Computed values

| compound | system | method | remark | result |
|---|---|---|---|---|
| H-terminated Si(110) except at the reaction site | reaction F* + H* → HF(g) (recombinative desorption) at two bonded surface atoms (Ge-F and Ge-H), 1.25 nm² supercell | r²SCAN+rVV10 | not checked against measurements | reaction energy (to the separated products) 1.92 eV; reaction energy (to the adsorbed products, before desorption) 1.66 eV; desorption energy of the gaseous product 0.26 eV |
| bare tungsten(110) | reaction [C2H5O]* + HfI4 → I* + [C2H5O]HfI3 at a full inhibitor layer of ethanol (bound by EtOH → C2H5O* + ½ H2; 6.7 per nm²), surface cell area 1.48 nm² | r²SCAN+rVV10 | not checked against measurements; the separated products may be too high | reaction energy (from the separated reactants to the separated products) -1.09 eV |
| the reaction SiF2I2* → SiFI2* + F* on Si-terminated tetragonal WSi2(112) | - | optB88-vdW//rev-vdW-DF2 | not checked against measurements; the surface itself rearranges | reaction energy (each species adsorbed separately) -1.30 eV |
| conversion of surface-bound cyclo[C(CHCH2)CHCHCHCHCH] to cyclo[C(CHCH)CHCHCHCHCH] by O adatoms, with OH* as co-product, on Mo(111) | - | optB88-vdW//rev-vdW-DF2 | not checked against measurements | reaction energy (each species adsorbed separately) 0.66 eV |
| CH3C(CH)OH* dissociation to CH3C(CH)O* + H* at the (111) surface of copper | - | rev-vdW-DF2 | not checked against measurements | reaction energy (each species adsorbed separately) -0.12 eV |
| Si(100)-(2×1):H with one H on each dimer atom | etch step (*Si)SiH3 + *Si-H → *Si-*Si + SiH4(g), where the two that stay were already bonded before the step (SiH4 leaving, with a neighbour's H; once the site has reacted with 2 H2), 1.18 nm² supercell | RPBE//r²SCAN+rVV10 | not checked against measurements | reaction energy (to the separated products, at the best site found) 0.73 eV; reaction energy (to the adsorbed products, before desorption) 1.31 eV |
| a-Hf2Si2O5N2 | reaction Si-O + H2O → Si-OH + H-O of one molecule with one Si-O bond, lowest identified by screening such bonds | r²SCAN on r²SCAN+rVV10 geometries | the same calculation in r2SCAN+rVV10 missed its lab check on reaction energies; a learned potential made the glass; the search is unsure in glasses with a metal; includes a lasting rearrangement of the glass | reaction energy (from the free gas and the empty glass, negative if favourable) -0.87 eV |
| methylated amorphous SiO2 (a model of SiOCH), with 2.8 Si-CH3 and 1.4 OH per nm² | reaction [C4H10O3Si]H* + Ru(EtCp)2 → [C4H10O3Si]Ru(EtCp)* + EtCpH (Ru(EtCp)2 = bis(ethylcyclopentadienyl)ruthenium) at a full inhibitor layer of butyltrihydroxysilane (bound by Si(nBu)(OH)3 → SiC4H11O3* + H*; 2.8 per nm²), less one molecule per cell,, 1.45 nm² cell | optB88-vdW//r²SCAN+rVV10 | not checked against measurements; one patch of a glass that a learned potential made; the separated products may be too high; the slab may have a lower form | reaction energy (from the separated reactants to the separated products) 1.44 eV |
| the reaction SiH3SiH2SiH2* → SiH3SiH2* + SiH2* on Si-terminated tetragonal MoSi2(112) | - | r²SCAN+rVV10//rev-vdW-DF2 | not checked against measurements | reaction energy (each species adsorbed separately) -0.60 eV |
| Ru(0001) at a terrace loading of 1.0 Cl/nm² | etch step *Ru + *Cl → RuCl(g) (the Ru is an adatom, and takes Cl from the terrace), 1.01 nm² supercell | RPBE//r²SCAN+rVV10 | not checked against measurements | reaction energy (to the adsorbed product in its lowest form found) -0.34 eV |
| OH-terminated disordered RuO2 layer on Ru(0001) at 3.8 OH/nm², modelling native ruthenium oxide | reaction aniline → NHPh* + H* (by N-H scission), surface cell area 1.57 nm² | r²SCAN+rVV10 | not checked against measurements; one patch of a glass that a learned potential made | reaction energy (from the separated reactants to the adsorbed products, with the surface annealed) -0.95 eV |
| *Mo(NH3)Cl4 → *MoCl4 + *NH3 on β-Mo2N(001) (Mo/N-terminated) | - | r²SCAN+rVV10//rev-vdW-DF2 | this method puts whole depositions too far uphill; may include the slab's own magnetism; the program warned about an electronic state | reaction energy (each species adsorbed separately) -0.21 eV |